Computed values

[r²SCAN] NaScO2 (sodium scandium oxide) in R-3m, No. 166: electron effective mass m* = 0.52 m₀
[MS2] Ti2Rh2ZnCu in C2/m: density of states N(E) averaged over approximately EF ± 0.2 eV = 0.650 states/eV per atom